The band of the bend of OH bonded to two Hf (mixed with the Hf-O stretch of OH bonded to two Hf; the 5th highest in wavenumber of 5 such; 5 modes per cell) at the reacting site after the step O-H* + O-HfCl3* → (O)2HfCl2* + HCl (earlier: HfCl4 binds at O-H and loses Cl as HCl) on amorphous HfO2 with 6.7 OH per nm² (1.2 nm² cell) was studied in GGA-PBEsol (remark: such values missed their lab check in r2SCAN+rVV10; one small patch, and a learned potential made the glass; the product may have lower forms), where its ω_harm (intensity-weighted mean) equals 592 cm^-1.
a P vacancy with added F near the interface of Al2O3 on In-terminated InP(001) (2.0 Å into the InP from interface 1, the upper cation-terminated (001) face of InP against Al2O3) was studied in HSE06 (remark: one site in one model; includes a wider rearrangement of the stack; its depth differs with its charge; not checked against measurements), where its Eb(F) at constant q = +1 (vs. free F atom, Eb > 0 means bound) equals 4.11 eV, its Eb(F) at constant q = 0 (vs. free F atom, Eb > 0 means bound) equals 5.27 eV, its energy gain on capture of a neutral F atom from vacuum (Fermi level at the centre of the InP gap, positive if exothermic) equals 4.73 eV and its F removal energy referenced to the free atom at EF = Ev + Eg of InP (positive if bound) equals 5.21 eV.
Within ωB97M-V//ωB97X-D3(BJ), the gas-phase reaction of Rh(C₂H₄)₂(acac) with CH₃CH₂I to give Rh(C₂H₄)₂(C₂H₅)(acac)I (acac: acetylacetonate) (remark: this method missed its lab check on activation energies; backside and radical paths weren't searched) is found to have a H(TS) − H(separated reactants) at 298 K on the singlet (S = 0) surface of 144.1 kJ mol⁻¹.
Within TASK, the Si vacancy near the interface of a SiO₂ layer on 4H-SiC(112̄0) (interface 1, 5.3 Å deep in SiC (4H polytype), site with C coordination number 4) (remark: one site in one model; the same calculation in HSE06 missed its lab check) is found to have an effective U for charge state -2 of 0.48 eV and an effective U for charge state -3 of 0.55 eV.
Within r²SCAN, Co diffusing by the vacancy mechanism in tetragonal Ru₂Al₃ [I4/mmm] (occupying the Ru lattice site, associated with a missing Ru atom) (remark: not checked against measurements; an upper bound; activation energies built on it missed their lab check) is found to have a migration barrier within the (001) plane of 3.19 eV, an upper limit on the migration energy for diffusion in all three dimensions of 6.02 eV and a highest saddle-point energy for solute jumps, relative to the most stable solute–vacancy pair of 2.66 eV.
Within LAK on r²SCAN geometries, a Ga atom (bonded to 4 O; 3.68 Å from the defect) at interstitial H (charge -1; as H on metal; nearest metals Ga at 1.5 Å, In at 2.3 Å, Ga at 2.3 Å, Ga at 3.5 Å and Ga at 3.5 Å) in amorphous In-Ga oxide (In:Ga = 1:5) (remark: such values missed their lab check; a learned potential made the glass; usually not the lowest form at this charge; includes a lasting rearrangement of the glass) is found to have a ⁷¹Ga C_Q of 20.0 MHz.
the decomposition of surface-bound MoOF₄ to surface-bound MoOF₃ and F on Mo(110) with 3.6 coadsorbed C₂H₅ per nm² (1.12 nm² of surface per periodic cell) was studied in RPBE//rev-vdW-DF2 (remark: the barrier may be too high, as the path starts above the reactants' lowest state), where its TS energy vs. gas-phase reactant equals -0.97 eV and its TS energy shift, covered minus clean surface, gas-referenced equals 0.67 eV.
[Ga(C₂H₄NO₂)₃](aq) (octahedral, singlet, ligand bound by 3 amine N and 3 carboxyl O; ligand, in any protonation state: glycinate) was studied in B3LYP-D4/C-PCM with no outer waters, where its harmonic frequency of the highest-energy normal mode equals 3546 cm^-1.
Within r²SCAN+rVV10, the reaction GeH3* → GeH2* + H* (decomposition of an adsorbed fragment; the group's H moves to a surface Ge atom that is three or more bonds from its site) at the two atoms of one dimer (Ge-GeH3 and Ge-H) on otherwise clean Ge(001)-2×1, strained by −1.5% in its plane (2.48 nm² cell) is found to have a ΔE_ZPE of activation of -0.09 eV.
the gas-phase ligand exchange MoO2I2 + Al(N(CH3)2)3 → MoO2(N(CH3)2)I + Al(N(CH3)2)2I was studied in PW6B95-D3(BJ)//ωB97X-D3(BJ) (remark: not checked against measurements), where its ΔH_rxn at 298 K equals -56.9 kJ mol⁻¹.
Within r²SCAN molecular dynamics, a recoiling W atom in WS2 (2H polytype, bonded to 6 S, 150-atom cell at 0 K, at r2SCAN+rVV10's lattice, kicked along [-1 0.52 0.48 0.11], 36° from pointing at a bonded neighbour, on a line that passes 0.9 Å from the W atom 3.0 Å ahead) (remark: not checked against measurements; from the kinematics of one head-on collision with a free atom) is found to have a lowest Xe ion impact energy that can deliver the threshold recoil for any residual damage of 35.2 eV and a threshold electron energy for any lasting knock-on damage of 1270 keV.
The F-Cl pair (Fᵢ–Cl_C) in 4H-carborundum (hexagonal C site, spin moment 0 μB in charge state 0 and 1 μB in charge state -1, metastable in charge state 0) was studied in r²SCAN (remark: a lower electronic state was found; the carrier changes its orbital on the way; such barriers missed their lab check, and real ones can be far lower), where its Eb,n (classical, CC diagram, q = 0 before capture) equals 0.06 eV, its Eb (Marcus), electron capture, q = 0 equals 0.05 eV and its hole capture barrier from Marcus theory (initial charge state -1) equals 2.24 eV.
Substitutional Pd on the N site in tetragonal dititanium nitride [P4₂/mnm] was studied in r²SCAN, where its Pd site moment, m(Pd) equals 0 μ_B, its Ω_rel equals 16.2 Å3 and its d_min(Pd-Ti) equals 2.16 Å.
Within ωB97M-V/SMD//B3LYP-D4, the aqueous cleavage of the Si-O bond of SiF3-OZr(OH)3 (a cluster model of a silicate of Zr) by HF with H3O⁺ (3 further explicit waters, etchant at 1 mol/L, its parts already together, associative path) (remark: this method missed its lab check; the metal has fewer neighbors than in many solids, so may react far more easily than its film; the metal may hold too few waters; forms with a further bridge, which can be much lower, were left out) is found to have a Gibbs free energy barrier at 25 °C (largest rise from the reactants or any preceding minimum) of 36.7 kJ mol⁻¹ and a decadic logarithm of the Eyring–Polanyi rate per bond in s⁻¹ at 25 °C with the pre-formed etchant complex at 1 mol dm⁻³ of 6.4.
Within PBEsol on HSE06 geometries, the W-C pair (W_Hf–C_O) in hafnium zirconate [Pc] (polar orthorhombic phase, Hf and Zr in alternate (001) planes, charge +1, spin 1/2, on the O site with 2 Hf and 1 Zr at a mean 2.11 Å, about C1 symmetry, nucleus: Hf with 6 O at 2.03 to 2.23 Å and 1 C at 2.36 Å, 2.36 Å from the atom with the most spin) (remark: hardly checked against measurements for such a metal; this charge is never the stable one; the isotropic part lacks core polarization) is found to have an isotropic component of the ¹⁷⁷Hf hyperfine tensor of -8.55 MHz and a ¹⁷⁷Hf dipolar HFC A_dip (A∥ = A_iso + 2A_dip) of -0.30 MHz.
the electron-impact appearance of LaCl₃⁺ from gaseous LaCl₃(py), with neutral py and 2 e⁻ as co-products (py: pyridine) was studied in ωB97M-V//ωB97X-D3(BJ) (remark: not checked against measurements), where its 0 K thermochemical limit for the reaction equals 11.50 eV.
near-interface oxygen vacancy in a-La₂O₃/a-SiO₂ (z = 4.6 Å into a-SiO₂ (z = 0 at interface 2), bonding neighbors: 2 Si) was studied in HISS (remark: one site in one model; one charge is only metastable; the defect moves or rebonds away from this site; includes a wider rearrangement of the stack; not converged with the cell's size; an unsure charge correction; the same calculation in HSE06 missed its lab check), where its defect level (+2/+1) above EV of a-La₂O₃ equals 7.61 eV.
Within r²SCAN, an H atom (of a hydroxyl; nearest O at 1.008 and 1.56 Å; its O has Zn at 1.99 Å (which has 4 O), Zn at 2.00 Å (5 O), Zn at 2.07 Å (5 O)) at interstitial H (charge +1; as a hydroxyl; nearest metals Zn at 2.4 Å, Zn at 2.5 Å, Zn at 2.5 Å, Zn at 2.6 Å and Zn at 2.8 Å) in amorphous oxide of Ga and Zn in the atomic ratio 1:5 (remark: such values missed their lab check, which had only other elements; a learned potential made the glass; includes a lasting rearrangement of the glass) is found to have a C_Q (e²qQ/h) of ²H of 0.171 MHz and an EFG tensor asymmetry of 0.04.
graphene (free-standing) with a six-atom, single-ring vacancy, plus one O atom was studied in r²SCAN+rVV10 (remark: barely checked against measurements; a lower site may be missing), where its binding energy at the most stable site (relative to the free atom, positive if bound) equals 7.00 eV, its formation energy at the deepest site with ½ O₂ as reference equals -4.20 eV and its deepest-site energy referenced to an adatom on the defect-free sheet equals -5.21 eV.
cyclo[CH2CH2CH2CH2CH2CH2] adsorbed on Si/Ti-terminated C54-TiSi2(131) (axes a < b < c) was studied in detailed balance with unit sticking on r²SCAN+rVV10//rev-vdW-DF2 (remark: the same calculation in rev-vdW-DF2 missed its lab check on binding energies), where its log10 of the desorption rate constant in s⁻¹ at 200 °C equals 7.1, its log10 of the desorption rate constant in s⁻¹ at 300 °C equals 8.6 and its log10 of the desorption rate constant in s⁻¹ at 400 °C equals 9.6.
Sn on Ga's site with added H near the interface of amorphous Al2O3 on amorphous InGaZnO4 (2.5 Å into the amorphous InGaZnO4 from interface 2) was studied in r²SCAN (remark: one site in one model; includes a wider rearrangement of the stack; not checked against measurements), where its H binding energy relative to interstitial H 4.7 Å into a-InGaZnO₄, positive if bound, EF at the VBM of a-InGaZnO₄ equals -0.59 eV, its H dissociation energy to interstitial H 4.7 Å into a-InGaZnO₄, EF at mid-gap of a-InGaZnO₄ equals -0.59 eV and its Eb (positive if bound) vs. interstitial H 4.7 Å into amorphous InGaZnO₄, EF at the conduction band minimum of amorphous InGaZnO₄ equals -0.59 eV.
An O atom (neighbours Ga at 1.85 Å (which has 4 O), Zn at 1.90 Å (4 O), Zn at 1.91 Å (4 O)) in amorphous In-Ga-Zn oxide (In:Ga:Zn = 1:3:2) (defect-free, quenched sample 6, 1 eV broadening, energy scale calibrated to ZnO's measured peak) was studied in LAK with a full core hole on r²SCAN geometries (remark: such values missed their lab check; a learned potential made the glass), where its O K-edge absorption onset at a cross section of 0.25 Mb equals 532.35 eV, its centroid energy of the O K-edge absorption spectrum between 528 and 548 eV equals 538.70 eV, its E_peak (O K-edge XAS, peak 1 of 4) equals 535.4 eV, its photon energy of O K-edge absorption peak 2 of 4 equals 538.4 eV, its O K-edge XAS peak energy E_peak (3rd of 4) equals 543.1 eV and its O K-edge XAS peak position (4th of 4 peaks) equals 545.5 eV.
Within HSE06, the C-B pair (C_N–B_Al) in aluminium nitride (charge 0, spin 1/2, about C1 symmetry, nucleus: N with 4 Al at 1.87 to 1.90 Å, 3.04 Å from the atom with the most spin) is found to have a ¹⁴N principal hyperfine coupling constant (smallest in magnitude) of 3.86 MHz, a nitrogen-14 hyperfine interaction tensor eigenvalue with the middle absolute value of 3.88 MHz, a largest-magnitude principal value of the ¹⁴N hyperfine tensor of 12.2 MHz and a core-polarization correction to the ¹⁴N Fermi-contact hyperfine coupling of -2.59 MHz.
Within rev-vdW-DF2, solid Cr(C13H14)(CO)3 (C13H14 has SMILES C=CCC1=C(C)Cc2ccccc21) (molecular crystal, space group P21/c, Z = 4 in the primitive cell) is found to have a mass density of 1.490 g/cm^3 and a unit-cell length along the unique axis of 13.140 Å.
A Ga atom (neighbours O at 1.88, 1.92, 1.99 and 2.00 Å; nearest metal Ga at 2.91 Å; 1.65 Å from the defect) with the most spin in its sphere at an O vacancy (charge +1; the missing O was bonded to 2 Ga and 1 Zn; nearest metals Ga at 1.6 Å, Zn at 1.8 Å, Ga at 3.1 Å, Zn at 3.3 Å and Ga at 3.5 Å) in amorphous oxide of Ga and Zn in the atomic ratio 2:1 was studied in r²SCAN (remark: a learned potential made the glass; this form is never the stable one in HSE06), where its site-projected s spin magnetisation (PAW sphere) equals 0.114 electrons, its np↑ − np↓ within the atomic PAW sphere equals 0.082 electrons and its d spin density integrated over the atom's PAW sphere equals 0.007 electrons.
the gas-phase protolysis Ir(CH2CHCHCH2)Cp + HCOOH → Ir(CH2CHCHCH2)(HCOO) + CpH was studied in ωB97X-D3(BJ), where its reaction entropy change ΔS at 298 K and a pressure of 1 bar equals 15.3 J/(mol K) and its ΔZPE_rxn equals -4.1 kJ mol⁻¹.
A Zr atom (bonded to 6 O at 2.01 to 2.15 Å; 2.2 Å from the defect's centre; 4.7 Å into the amorphous ZrO2 from the other interface) at an O vacancy (charge +2; 5.5 Å into the amorphous ZrO2 from the interface) in a stack of ZrO₂ on Al₂O₃ (both amorphous) was studied in HSE06 ΔSCF (remark: atoms' shifts narrowly missed their lab check; one small model of the interface; includes a wider rearrangement of the stack), where its Zr 3d core-level shift with respect to the mean binding energy in the interior of a-ZrO₂ without the defect equals 0.01 eV.
gaseous SnH3(OSiMe3) (name: trihydrido(trimethylsiloxo)tin) was studied in G0W0@ωB97X-D3(BJ)//ωB97X-D3(BJ) (remark: not checked against measurements), where its binding energy of occupied level 8 counted down from the HOMO, degenerate levels counted once equals 14.3 eV, its binding energy of occupied level 9 counted down from the HOMO, degenerate levels counted once equals 14.6 eV, its binding energy of occupied level 10 counted down from the HOMO, degenerate levels counted once equals 15.6 eV, its binding energy of occupied level 11 counted down from the HOMO, degenerate levels counted once equals 17.6 eV, its binding energy of occupied level 12 counted down from the HOMO, degenerate levels counted once equals 22.0 eV and its binding energy of occupied level 13 counted down from the HOMO, degenerate levels counted once equals 22.8 eV.
Within r²SCAN, a Ga atom (bonded to 4 O; 3.85 Å from the defect) at an O vacancy holding one H (charge +1; as H on metal; the missing O was bonded to 3 In and 1 Ga; nearest metals Ga at 1.9 Å, In at 2.3 Å, In at 2.6 Å, In at 2.7 Å and Ga at 3.6 Å) in amorphous oxide of In and Ga in the atomic ratio 1:1 (remark: not checked against measurements; a learned potential made the glass; without the cell's charged background, about 0.2 eV higher per unit of positive charge; with the core hole its sign may differ) is found to have an initial-state Ga 1s core-level binding energy shift relative to the Ga average in the defect-free film of 0.16 eV and a Ga 1s binding energy shift in the initial-state approximation, relative to the same atom without the defect of 0.01 eV.
wurtzite ZnO with Hf on 2.08% of the cation sites and compensating vacancies on 2.08% of the cation sites (stress-free, one quasi-random Zn46HfO48 cell, uniform polarization reversal through the layered hexagonal structure) was studied in LDA (remark: the same calculation in r2SCAN+rVV10 missed its lab check; real films switch at far lower fields), where its Ec,int from the path's maximum slope, forward direction equals 14.2 MV/cm and its intrinsic coercive field from max. dE/dP along the path, backward switching equals 14.3 MV/cm.
The reaction O-SiHCl2* + OH → O-SiCl2* + H2O (hydrogen abstraction by a radical; following O-H* + SiHCl3 → O-SiHCl2* + HCl; the grafted Si is bonded to one O of the surface) on α-cristobalite SiO2(101) with 4.9 single silanols per nm² (1.63 nm² cell) was studied in HSE06-D3(BJ)//r²SCAN+rVV10 with a CCSD(T) cluster correction (remark: not checked against measurements; a higher saddle may lie on the way; depends by tenths of an eV on whether the radical is hydrogen-bonded; depends on whether the radical takes a hydrogen bond; the saddle covers only a later part of the step), where its barrier height relative to the starting point of the path equals 1.44 eV and its ΔETS (vs. separated reactants) equals -0.14 eV.
Within DD-r²SCAN, an Y vacancy in cubic yttrium(III) oxide (Y site in a shell of 6 O, mean radius 2.28 Å, charge states -1 and -2 with net moments of 0 μB and 1 μB respectively, the -1 state being metastable) (remark: one charge is never the lowest (negative U); a lower electronic state was found; one charge would lose its carrier to a band; the host also self-traps holes; such barriers missed their lab check, and real ones can be far lower) is found to have a classical barrier for hole capture at charge state -2 (configuration-coordinate diagram) of 0.28 eV and a hole capture barrier from Marcus theory (initial charge state -2) of 0.30 eV.